Calculated properties

SnGeO4 (P21/c), (001) surface, 10.2 Å film; DFT-HSE06; ionization potential (IP) 8.6 eV
Sn2SSe (Pmn21), (100) surface, 8.2 Å film; DFT-PBEsol; ionization potential (IP) 5.1 eV